According to LAK, a neutral Sn vacancy in Cu2ZnSnS4 [P-42m] (32-atom cell, from the pure elements) (remark: doubtful: it includes the strain energy of another functional's geometry) has an energy of formation of 3.21 eV.

At the DFT (r2SCAN) level, a neutral Mo-on-Ta antisite (next to 2 Mo, 2 Ta and 4 W) in Ta3W3Mo2 [Amm2] (32-atom cell) shows a mean outward displacement of first-shell atoms from the defect site of -0.023 Å and a largest atomic shift in the host crystal of 0.035 Å.

At the DFT (PBEsol) level, a (001) film of GdP (about 8 Å thick, with La for the outermost Gd) shows a net magnetization of 1.16 μB/atom.

According to DFT-LDA, the (110) surface of LiHTe [Pmc21] (7.4 Å film) has a theoretical E_gap of 2.57 eV.